Calculated properties

Q: What does DFT-r2SCAN give for the Ru interstitial (Ru_i) in m-HfO2 (total magnetic moment 0 μB for q = 0 and 1 μB for q = -1, metastable configuration at q = 0) (remark: a lower electronic state was found; one charge is never the lowest (negative U); from an extrapolated curve; such barriers missed their lab check, and real ones can be far lower)?
A: The E_b,n (classical, CC diagram, q = 0 before capture) is 0.04 eV and the E_b (Marcus), electron capture, q = 0 is 0.03 eV.